Computed values

Compound, Space group, Method, Result
ZrMn₃Ni₁₂, No. 123, r²SCAN, ρλ product along the least favorable axis 32.8 ×10⁻¹⁶ Ω m²; transport spin polarization 26 %
Fe₂As (diiron arsenide), No. 129, r²SCAN, ρλ product along the least favorable axis 29.1 ×10⁻¹⁶ Ω m²
Fe₂Si (diiron silicide), No. 63, r²SCAN, ρλ product along the least favorable axis 8.91 ×10⁻¹⁶ Ω m²; transport spin polarization 46 %
LaCu₂Zn, No. 62, r²SCAN, ρλ product along the least favorable axis 27.4 ×10⁻¹⁶ Ω m²